DFT results

| Formula | Symmetry | Functional | Result |
|---|---|---|---|
| BiCuS | Pnma | DFT-r2SCAN | number of 6s electrons per bismuth atom in filled states 1.9; occupied Bi 6s band centre relative to EF -11.36 eV; number of 6p electrons per bismuth atom in filled states 2.9; occupied Bi 6p band centre relative to EF -3.49 eV; number of 3d electrons per copper atom in filled states 9.7; occupied Cu 3d band centre relative to EF -2.60 eV |
| Ni₁₅ZrSi₄ | #123 | DFT-r2SCAN | ⟨V_Bader⟩(Zr) 11.6 Å^3; ⟨V_Bader⟩(Ni) 10.8 Å^3; ⟨V_Bader⟩(Si) 10.9 Å^3 |
| MgCr2S4 | P-3m1 | r²SCAN+rVV10 | electron effective mass 1.50 mₑ |
| CaZnS₂O₈ | #147 | r²SCAN + spin-orbit coupling | spin-splitting energy ΔE (VB) 0.00 meV; valence-band spin-splitting constant 0.00 eV Å; conduction-band spin splitting 0.00 meV; SOC-induced spin-splitting parameter α (conduction band) 0.00 eV Å |